Computed values

When Al–vacancy pair on the Cu sublattice in Al1 Cu1 (space group #12) (lattice parameter β = 125 deg) is calculated with PBEsol (remark: the same calculation in r2SCAN missed its lab check on diffusion in compounds; a lower path may exist), the migration barrier (along a) is 1.45 eV, the activation energy of diffusion, formation plus migration (along a, stoichiometric crystal at 300 °C) is 2.24 eV, the migration barrier counted from the lowest metastable state on its path (along a) is 1.36 eV, the migration barrier (along b) is 1.36 eV, the activation energy of diffusion, formation plus migration (along b, stoichiometric crystal at 300 °C) is 2.15 eV and the migration barrier counted from the lowest metastable state on its path (along b) is 1.23 eV. When Lu1 Pd2 Sn1 (space group #225) (r2SCAN-relaxed structure) is calculated with HSE06 + Boltzmann transport with a constant mean free path (remark: the same calculation in r2SCAN missed its lab check), the apparent carrier density from the size of the mean Hall coefficient at 295 K is 1.86 ×10²² cm⁻³ and the Hall mobility at 295 K per nm of mean free path is 2.45 cm²/(V s). When a Si atom (in a molecule with no bond to the surface; bonded to 2 H and 2 N) of intact adsorbed SiH2(NEt2)2 on a-SiO2 functionalized with OH at 4.1 groups/nm² (coverage = 0.69/nm2) is calculated with PBEsol ΔSCF on r²SCAN+rVV10 geometries (remark: its lab check passed, but had no case like this; one small patch, and a learned potential made the glass; the surface is metastable, as it has a lower form), the core-level Si 2p3/2 binding energy (from the vacuum level of the adsorbate-free surface, calibrated to one measured line) is 106.21 eV and the core-level Si 2p3/2 binding-energy shift (relative to the substrate's own line) is -2.38 eV. We ran LAK on r²SCAN geometries on a Zn atom (bonded to 5 O at 1.88 to 2.47 Å) in InGaZnO4 (amorphous, low density, 5.53 g/cm³) (defect-free, melt-quenched sample 3) (remark: such values missed their lab check; a learned potential made the glass) and found that its quadrupole coupling C_Q of ⁶⁷Zn is 21.8 MHz. We ran ωB97M-V//ωB97X-D3(BJ) on the gas-phase dissociation Mo(SiMe3)F5 → MoF5 + SiMe3 (remark: not checked against measurements; the neutral has a lower form) and found that its bond dissociation energy at 0 K is 1.58 eV. When N on Si's site next to a vacancy of Si in diamond cubic Si (space group Fd-3m) (in its lowest form at each charge) is calculated with HSE06, the transition level above valence band (+1/0) is 0.19 eV, the pressure coefficient of the transition level's height above the valence band (+1/0) is -35 meV/GPa and the pressure coefficient of the transition level's depth below the conduction band (+1/0) is 17 meV/GPa. When As1 Mg1 Pt5 (space group #123) (r2SCAN-relaxed structure) is calculated with LAK, the ballistic conductance per area (across the (001) plane) is 0.407 ×10¹⁵ S/m², the ballistic conductance per area (across the (100) plane) is 0.453 ×10¹⁵ S/m², the ballistic conductance per area (across the (110) plane) is 0.463 ×10¹⁵ S/m², the ballistic conductance per area (across the (101) plane) is 0.455 ×10¹⁵ S/m² and the ballistic conductance per area (across the (111) plane) is 0.462 ×10¹⁵ S/m². When an adlayer of CHC on the Si-terminated (111) surface of NiSi2 (supercell area of 1.15 nm²) is calculated with rev-vdW-DF2 (remark: not checked against measurements), the mean formation energy per adsorbate (0.9 per nm², against CH4(g) and H2(g)) is 3.74 eV. We ran RPBE + harmonic transition-state theory on rescaled r²SCAN geometries and vibrations on C(i) migration in Ta (space group #229) (remark: the same calculation in r2SCAN missed its lab check on diffusivities) and found that its log10 of the diffusivity in m²/s (100 °C) is -26.4, its log10 of the diffusivity in m²/s (400 °C) is -17.6, its log10 of the diffusivity in m²/s (800 °C) is -13.5, its activation energy of diffusion (Arrhenius slope at 400 °C) is 1.48 eV and its log10 of the diffusion prefactor D0 in m²/s (400 °C) is -6.5. We ran PBEsol on a substitutional Cd impurity in Pt (remark: this method missed its lab check) and found that its isotropic principal value of the elastic dipole (positive if it expands the crystal) is 4.7 eV. When C at the Si position next to a N vacancy in β-Si3N4 (charge +3, Cs symmetry, local vibrational mode: the 2nd highest of 2) is calculated with HSE06 at r²SCAN's lattice, the harmonic wavenumber is 1251 cm-1. We ran HSE06+rVV10 on r²SCAN+rVV10 geometries on a single Au atom on unsupported monolayer hexagonal BN with one B vacancy at 6% equibiaxial tensile strain (remark: not checked against measurements; assumes that the spin changes freely; leaving the opening costs more) and found that its barrier to pass through the sheet from where it lands is 0.41 eV. When the reaction N2H4* → NH2NH* + H* on Ru(0001) precovered with 0.6 cymene per nm² (1.59 nm² cell, cymene: p-cymene) is calculated with r²SCAN+rVV10//rev-vdW-DF2 (remark: not checked against measurements), the reaction energy (each species adsorbed separately) is -0.85 eV. We ran LAK + Landauer transport on Al solute at the bcc Mo Σ3 (110) twist boundary (taking the place of molybdenum atoms, 4.75 solute atoms per square nanometre) (remark: the same calculation in r2SCAN missed its lab check on pure metals' clean boundaries; the solute hardly binds there; the solute's site lies off the boundary plane; may not be converged) and found that its specific resistance added to the clean boundary's is 0.429 fΩ m², its specific resistance is 1.22 fΩ m², its mean electron reflection probability is 57.6 % and its Landauer conductance per area is 0.4718 ×10¹⁵ S/m². We ran r2SCAN on a Ga atom (bonded to 4 O; 2.39 Å from the defect) at an O vacancy holding one H (charge -1; as H on metal; the missing O was bonded to 3 Ga; nearest metals Ga at 1.8 Å, Ga at 2.4 Å, Ga at 2.5 Å, Ga at 2.6 Å and Zn at 3.0 Å) in amorphous GaZnO_x (Ga/Zn = 2/1) (remark: not checked against measurements; a learned potential made the glass; metals trap two of the electrons, and in HSE06 such forms are almost never as stable as charge +1; without the cell's charged background, about 0.2 eV higher per unit of positive charge; with the core hole its sign may differ) and found that its initial-state Ga 1s binding-energy shift (relative to its element's mean in the defect-free film) is -0.58 eV and its initial-state Ga 1s binding-energy shift (relative to the same atom without the defect) is -0.23 eV. We ran RPBE//r²SCAN+rVV10 on the etch step *AlF + *NH + HF(g) + H2O(g) → *AlF-F + *NH-H + H2O(g) (HF splitting its H-F bond over AlF and NH, with H2O as the proton's relay) on AlN(10-10) surface passivated with one fluorine atom on every top-layer aluminum and one hydrogen atom on every top-layer nitrogen (cell area 0.93 nm²) (remark: not checked against measurements) and found that its co-adsorption energy of both molecules before reaction (negative if bound) is -0.52 eV, its reaction energy (from the separated reactants to the separated products) is 1.51 eV, its reaction energy (from the separated reactants to the adsorbed products, before desorption) is 1.43 eV and its desorption energy of the gaseous product is 0.08 eV.